DFT results

r2SCAN meta-GGA gives Sc2CuGa in P4/mmm a volume of 17.9 Å³/atom.